An O_N center (site 2 of 2) in beta-tin nitride (1 of 16 replaced) was studied in MACE-MPA-0 (machine-learned potential), where its substitution energy equals -2.55 eV.